Calculated properties

At the r2SCAN+rVV10 level, the etch step (*O)3SiCl + Cl2(g) → (*O)2SiCl2 + *OCl (Cl2 breaking the Si-O back bond) on α-cristobalite SiO2(101) with 4.9 Cl per nm² (1.63 nm² cell) (remark: this method missed its lab check on barriers; a lower path may exist) shows an activation barrier (from the adsorbed state) of 2.99 eV, a transition-state energy (relative to the separated reactants) of 2.72 eV, a reverse barrier of 0.63 eV and an overall barrier (largest rise from any state to a later one) of 2.99 eV.